Crystal	Space group	Case	Functional	Remark	Result
TiZnGa	-	film, in (11-20) orientation,, ~8 Å thick, outermost Ga replaced by In	vdW-DF2	-	calculated band gap E_g 0.00 eV
YZr3	P63/mmc	(0001) surface, 7.8 Å film	DFT-r2SCAN	-	⟨d_NN⟩ 3.122 Å; film thickness measured between the outermost atomic centers 5.365 Å; shortest nearest-neighbor distance 3.047 Å
ZrTeS4	P2/m	free-standing 2D crystal, N = 3 layers	HISS+SOC	-	calculated E_g (direct) 1.761 eV; hole conductivity effective mass (directional harmonic mean) 0.175 m0
(0 1 0) SrPt2As2 surface	P21/c	8.9 Å thin film	DFT-HSE06	doubtful: the cells may differ in a second way, such as a distortion that only some of them made, so their differences needn't come from the stated change	workfunction 4.00 eV